diamond (carbon), Ge$_{C}$–N$_{C}$ complex, charge 0, spin 1/2, about Cs symmetry, nucleus: C with 4 C at 1.53 to 1.55 Å, 2.34 Å from the atom with the most spin, mean of 2 alike
functional: r²SCAN on HSE06 geometries
remark: in a test radical the isotropic part was over 25% off the all-electron value
isotropic HFCC for ¹³C: 43.4 MHz
dipolar part of the ¹³C hyperfine interaction, (A∥ − A$_{iso}$)/2: 3.43 MHz

4H-carborundum, Ag$_{Si}$, 4H polytype, charge -1, spin 1, on the hexagonal site of Si, about C3v symmetry, nucleus: C with 3 Si at 1.83 to 1.84 Å and 1 Ag at 2.14 Å, with the most spin, mean of 3 alike
functional: DD-PBE0 on HSE06 geometries
isotropic HFCC for ¹³C: 19.5 MHz
dipolar part of the ¹³C hyperfine interaction, (A∥ − A$_{iso}$)/2: 16.5 MHz
Voronoi atomic spin population ρ: 0.362 electrons